Simulation summary

[PBEsol] WO3 (Pm-3m), +0.5% biaxial strain parallel to (001): density = 6.945 g/cc, mean NN distance = 1.905 Å, shortest W–X distance (X in the first shell) = 1.899 Å, maximum distance from W to its first-shell neighbors = 1.910 Å, εzz (z normal to the (001) plane) = -0.071 % [measured: unstrained WO3 (P21/c): density 7.16 g/cm³ (specific gravity)]